The point defect S_As in ordered AlP0.5As0.5 [R3m] (1 in 7) was studied in PBE, where its substitution energy equals 0.07 eV.
Vanadium incorporated on the niobium sublattice in NbMoS4 [P-6m2] (1 in 4) was studied in PBE+D3(BJ), where its substitution energy equals 0.50 eV.
Within PBE, Al substituting for Ge (site 1 of 2) in Ge3Si3N8 [C2] (1 in 6) is found to have a substitution energy of -1.41 eV.
The point defect In_Ga (site 3 of 5) in ordered GaP0.2As0.8 [Cm] (1 in 15) was studied in PBEsol, where its substitution energy equals 0.41 eV.
The point defect S_N (next to 2 In, 2 Sc and 2 Y) in YSc2InN4 [Pmmm] (1 in 16) was studied in PBEsol, where its substitution energy equals 1.14 eV.
The point defect N_S in CoSbS [P2_13] (1 in 8) was studied in r2SCAN (remark: doubtful), where its substitution energy equals 3.38 eV.
The point defect Au_Cu in CaCuP [P6_3/mmc] (1 in 8) was studied in PBEsol, where its substitution energy equals 0.00 eV.
The point defect Pb_Al (next to 1 As and 3 P) in ordered AlP0.75As0.25 [Amm2] (1 in 16) was studied in AM05 (remark: doubtful: it includes the strain energy of another functional's geometry), where its substitution energy equals 2.25 eV.
Within SevenNet-l3i5 (machine-learned potential), the point defect Sn_Sb in SrCuSb [P6_3/mmc] (1 in 8) is found to have a substitution energy of 0.87 eV.
The point defect Pb_Sc in ordered In0.5Sc0.5N [P4/mmm] (1 in 8) was studied in PET-OMAD-S (machine-learned potential), where its substitution energy equals 6.24 eV.
Y substituting for La (site 2 of 2) in La3Al11 [C2/m] (1 in 6) was studied in PBEsol, where its substitution energy equals 0.21 eV.
Within PBE+D3, the point defect Cl_Se in CdHgSeTe [R3m] (1 in 7) (remark: doubtful: it includes the strain energy of another functional's geometry) is found to have a substitution energy of 0.17 eV.
Pt substituting for Ru in RuCo3GeSi3 [R3] (1 in 4) was studied in PBE, where its substitution energy equals 0.27 eV.
Within r2SCAN, the point defect Te_Sb (next to 2 Al and 2 Ga) in ordered Ga0.75Al0.25Sb [Pmm2] (1 in 16) (remark: doubtful) is found to have a substitution energy of 0.50 eV.
Within rev-vdW-DF2, the point defect Br_Te in MoSeTe [P-3m1] (under +1.2% of biaxial strain in the (0001) plane (on the ordered crystal's own axes), 1 in 8) is found to have a substitution energy of 0.34 eV.
The point defect Sb_Sn in ordered Sn0.125Si0.375Ge0.5 [P-43m] (1 in 4) was studied in SevenNet-l3i5 (machine-learned potential), where its substitution energy equals 0.48 eV.